When an O atom (bonded to 2 Ga and 1 Zn; 3.10 Å from the defect) at interstitial H (charge +1; as a hydroxyl; nearest metals Ga at 2.3 Å, Ga at 2.3 Å, Zn at 2.4 Å, Ga at 2.7 Å and Zn at 3.0 Å) in amorphous ternary oxide containing gallium and zinc in a mole ratio of 1 to 1 is calculated with LAK on r²SCAN geometries (remark: such values missed their lab check; a learned potential made the glass; includes a lasting rearrangement of the glass; the sign means little, as η is near 1), the quadrupole coupling C_Q of ¹⁷O is 4.26 MHz.

When an O atom (bonded to 1 In and 3 Zn; 3.48 Å from the defect) at interstitial H (charge +1; as a hydroxyl; nearest metals Zn at 2.6 Å, In at 2.6 Å, Ga at 2.6 Å, In at 2.7 Å and Zn at 2.8 Å) in glassy InGaZnO₄ is calculated with HSE06 on r²SCAN geometries (remark: such values missed their lab check; a learned potential made the glass; includes a lasting rearrangement of the glass), the quadrupole coupling C_Q of ¹⁷O is -2.30 MHz.

When an O atom (bonded to 2 Ga and 1 Zn at 1.83 to 1.98 Å) (the lower in coupling of 2 such) in amorphous Ga-Zn oxide (Ga:Zn = 2:1) (defect-free, quenched sample 8) is calculated with r²SCAN with semicore states (remark: such values missed their lab check; a learned potential made the glass; the sign means little, as η is near 1), the quadrupole coupling C_Q of ¹⁷O is -5.67 MHz.

We ran LAK on r²SCAN geometries on an O atom (bonded to 4 In; 2.79 Å from the defect) at an O vacancy holding one H (charge -1; as H on metal; the missing O was bonded to 4 In; nearest metals In at 2.0 Å, In at 2.2 Å, In at 2.3 Å, In at 2.4 Å and Zn at 3.3 Å) in amorphous In-Zn oxide (In:Zn = 5:1) (remark: such values missed their lab check; a learned potential made the glass; it may ionize in a larger cell; metals trap two of the electrons, and in HSE06 such forms are almost never as stable as charge +1) and found that its quadrupole coupling C_Q of ¹⁷O is 2.21 MHz.

We ran r²SCAN on an O atom (bonded to 1 In and 2 Ga; 3.63 Å from the defect) at interstitial H (charge +1; as a hydroxyl; nearest metals Ga at 2.3 Å, Ga at 2.4 Å, In at 2.8 Å, Ga at 3.0 Å and Ga at 3.0 Å) in amorphous ternary oxide containing indium and gallium in a mole ratio of 1 to 2 (remark: such values missed their lab check; a learned potential made the glass) and found that its quadrupole coupling C_Q of ¹⁷O is 3.99 MHz and its field-gradient asymmetry η is 0.39.

We ran r²SCAN on an O atom (bonded to 3 In and 1 Zn; 3.66 Å from the defect) at an O vacancy (charge 0; the missing O was bonded to 3 In; nearest metals In at 1.6 Å, In at 2.0 Å, In at 2.1 Å, Zn at 3.6 Å and Zn at 3.6 Å) in amorphous ternary oxide containing indium and zinc in a mole ratio of 2 to 1 (remark: such values missed their lab check; a learned potential made the glass) and found that its quadrupole coupling C_Q of ¹⁷O is 2.17 MHz and its field-gradient asymmetry η is 0.57.

When an O atom (bonded to 4 Zn at 1.88 to 1.98 Å) in amorphous ternary oxide containing indium and zinc in a mole ratio of 1 to 3 (no defects, quench #6) is calculated with LAK on r²SCAN geometries (remark: such values missed their lab check; a learned potential made the glass), the quadrupole coupling C_Q of ¹⁷O is 1.00 MHz.

We ran r²SCAN on an O atom (bonded to 2 In and 1 Ga; 3.78 Å from the defect) at an O vacancy (charge 0; the missing O was bonded to 3 In and 1 Ga; nearest metals In at 1.7 Å, In at 2.0 Å, Ga at 2.4 Å, In at 2.7 Å and In at 3.6 Å) in amorphous In-Ga oxide (In:Ga = 3:1) (remark: such values missed their lab check; a learned potential made the glass) and found that its quadrupole coupling C_Q of ¹⁷O is 5.71 MHz and its field-gradient asymmetry η is 0.55.